H transfer from HCOOH* to hfac* to form Hhfac* and HCOO* on the Ir(100) surface, Hhfac: hexafluoroacetylacetone (enol), hfac: hexafluoroacetylacetonate by optB88-vdW//rev-vdW-DF2 (remark: the same calculation in rev-vdW-DF2 missed its lab check) → activation energy relative to the separately adsorbed reactants 0.13 eV
the reaction CH2* + O* → CH* + OH* on Rh(100) by optB88-vdW//rev-vdW-DF2 (remark: the same calculation in rev-vdW-DF2 missed its lab check) → activation energy relative to the separately adsorbed reactants 0.76 eV
the reaction RuCp2* + O* → Ru(Cp)* + cyclo[CH(O)CHCHCHCH]* on Ru(10-15) precovered with 8.9 O per nm², 1.69 nm² cell by r2SCAN+rVV10//rev-vdW-DF2 (remark: the same calculation in rev-vdW-DF2 missed its lab check on clean surfaces' barriers; the layer rearranges into a higher form than its reference, and a lower one may exist; an adsorbate's ring lies on the surface, and has nearly left its metal; the layer rearranges into a lower form than its reference; the layer has a lower arrangement that the search missed; the barrier may be far too high, as the path may not begin at the reactant's lowest pose; the search may have missed a lower arrangement of the layer; the barrier may be too low, as DFT didn't follow the whole path; a lower path may have been missed; only an estimate, as no saddle converged) → activation energy relative to the separately adsorbed reactants 2.71 eV